At the DFT-PBEsol level, HfTa4NbC6 in P3m1 (uniaxial strain ∥ [11-20]: +1.2%) shows an average transverse strain of -0.288 %.

At the DFT-PBEsol level, NaLaMn2O6 in P4/mmm (uniaxial strain ∥ [110]: -0.8%) (remark: not the ground state) shows an average transverse strain of 0.217 %.

According to DFT-PBEsol, GaAlN2 in R3m (+1.5% uniaxial strain along [11-20]) has an average transverse strain of -0.381 %.

At the DFT-PBE level, HfTa3C2N2 in P3m1 (uniaxial strain ∥ [0001]: -0.8%) shows an average transverse strain of 0.254 %.

At the DFT-PBEsol level, B2NP in P3m1 (-0.5% uniaxial strain along [1-100]) shows an average transverse strain of 0.067 %.

According to DFT-PBE, RuCoNiSi6 in P3m1 (-1% uniaxial strain along [11-20]) has an average transverse strain of 0.365 %.

According to DFT-PBEsol, Sr2MnCoO6 in P4/mmm (-2% uniaxial strain along [110]) has an average transverse strain of 0.596 %.

According to DFT-PBEsol, Cd2Zn2S3Se in P3m1 (+1.5% uniaxial strain along [0001]) has an average transverse strain of -0.476 %.

At the DFT-PBE level, ordered Al0.5In0.5 in P4/mmm (uniaxial strain ∥ [001]: +3%) shows an average transverse strain of -1.289 %.

At the DFT-r2SCAN level, CSiO4 in I41md (uniaxial strain ∥ [110]: -2.4%) shows an average transverse strain of 0.981 %.

According to DFT-PBEsol, InAlO3 in R32 (uniaxial strain ∥ [0001]: +0.75%) has an average transverse strain of -0.171 %.

According to DFT-PBE, Ni2P in P-62m (-3.6% uniaxial strain along [0001]) has an average transverse strain of 1.321 %.